Computed values

Within r²SCAN+rVV10, a Ga2AsP(100) [zincblende (110)]/KZnF3(110) junction is found to have a work of separation of 0.874 J/m², a shortest distance across of 1.96 Å and an interface dipole of -0.0519 eV.